Simulation summary

Task: estimate the r²SCAN+rVV10 result for R-3m Sb(01-15) on P63/mmc YCuO2(10-10).
Answer: d$_{min}$ (film–substrate) 2.77 angstrom and interface dipole (ID) 0.304 eV

Task: estimate the HSE06 + spin-orbit coupling result for a Cd$_{0.4375}$Mg$_{0.5625}$S/GaAs heterostructure, strained to Ge (110) (remark: this method failed a lab check: barrier for electrons).
Answer: electron barrier from Cd$_{0.4375}$Mg$_{0.5625}$S into GaAs 0.00887 eV

Q: What does r²SCAN+rVV10 with HSE06 band edges give for a TiAl(110)/TiPtGe(110) stack (remark: this method failed a lab check: a barrier's change between two metals on one substrate)?
A: The n-SBH is 0.989 eV and the p-SBH is 0.516 eV.

Q: What does r²SCAN+rVV10 give for R-3 ZnPtF6(01-12) on R-3m Sr3P2O8(01-12), fit 2?
A: The work per unit area to separate the interface into two free surfaces is 0.903 J/m2, the d$_{min}$ (film–substrate) is 1.92 angstrom and the interface dipole (ID) is 2.25 eV.